First-principles data

At the r2SCAN+rVV10 level, Pm-3m CsPbCl3(100) on P4/nmm SrTiN2(001) shows an interface separation energy of 0.872 J/m², a minimum atom–atom distance between film and substrate of 2.59 Å and a dipole potential step across the interface of 1.95 eV.
At the r2SCAN+rVV10 level, Nb3Au(100) on an Au(100) substrate, lattice match 4 shows an interface separation energy of 3.80 J/m², a minimum atom–atom distance between film and substrate of 2.66 Å and a work function difference (Nb3Au minus Au) of -1.19 eV.
According to r2SCAN+rVV10, Al(111) on an YPt3(111) substrate has an interface separation energy of 3.40 J/m², a minimum atom–atom distance between film and substrate of 2.38 Å and a work function difference (Al minus YPt3) of -0.330 eV.
At the r2SCAN+rVV10 with HSE06 band edges level, a CoSi(110) contact on PbS(100), lattice match 2 (remark: this method failed a lab check: a barrier's change between two metals on one substrate) shows an EF − Ev at the interface of 0.283 eV.
According to r2SCAN+rVV10, NiS(02-21) on a BaTe(100) substrate (remark: this method failed a lab check: work of separation) has an interface separation energy of 0.756 J/m².
According to r2SCAN+rVV10 with HSE06 band edges, Pm-3n W(110) on Pmc21 ScAlN2(110) [wurtzite (10-10)], fit 2 (remark: this method failed a lab check: a barrier's change between two metals on one substrate) has an Ec − EF at the interface of 1.40 eV and an EF − Ev at the interface of 2.81 eV.
At the r2SCAN+rVV10 level, I-42d CuInS2(103) on Pnma Cs2S(100) shows an interface separation energy of 0.791 J/m², a minimum atom–atom distance between film and substrate of 2.44 Å and a dipole potential step across the interface of 3.31 eV.
At the r2SCAN+rVV10 with HSE06 band edges level, a Pd(100) contact on Ba2ZrS4(001) (remark: this method failed a lab check: a barrier's change between two metals on one substrate) shows an Ec − EF at the interface of -0.266 eV and an EF − Ev at the interface of 1.63 eV.
At the r2SCAN+rVV10 level, Fm-3m Cu(100) on P63/mmc Sc2O2S(0001) (remark: this method failed a lab check: work of separation) shows an interface separation energy of 0.891 J/m².
According to r2SCAN+rVV10, In(001) on a WSi2(001) substrate, lattice match 2 has an interface separation energy of 1.74 J/m², a minimum atom–atom distance between film and substrate of 2.65 Å and a work function difference (In minus WSi2) of -0.723 eV.
According to r2SCAN+U, ludwigite-type Ni2GaO5B has a largest site-resolved magnetic moment of 1.70 μ_B, a magnetisation μ0M of 0.00 T and a ferromagnetic stabilization energy relative to the lowest competing magnetic order of -5 meV per magnetic atom.
At the r2SCAN+rVV10 with HSE06 band edges level, P63/mmc Zr3Al3C5(0001) on Pnma CaSnO3(010) (remark: this method failed a lab check: a barrier's change between two metals on one substrate) shows an Ec − EF at the interface of 0.102 eV and an EF − Ev at the interface of 4.11 eV.
At the r2SCAN+rVV10 with HSE06 band edges level, R-3m Bi2Te3(0001) on P-3m1 BaMg2As2(0001) shows a band offset VBM(Bi2Te3) − VBM(BaMg2As2) of -0.759 eV and a band offset CBM(Bi2Te3) − CBM(BaMg2As2) of -2.07 eV.
According to r2SCAN+rVV10 with HSE06 band edges, a NiS(10-11) contact on Si2N2O(010) (remark: this method failed a lab check: a barrier's change between two metals on one substrate) has an Ec − EF at the interface of 4.77 eV and an EF − Ev at the interface of 1.89 eV.
According to r2SCAN+rVV10, P63/mmc Ta3AlC2(0001) on I41/amd Sn(110) has an interface separation energy of 3.26 J/m², a minimum atom–atom distance between film and substrate of 2.82 Å and a work function difference (Ta3AlC2 minus Sn) of 0.531 eV.
At the r2SCAN+rVV10 level, AlAs(110) on a KMgH3(110) substrate, lattice match 2 shows an interface separation energy of 1.11 J/m², a minimum atom–atom distance between film and substrate of 1.63 Å and a dipole potential step across the interface of 2.05 eV.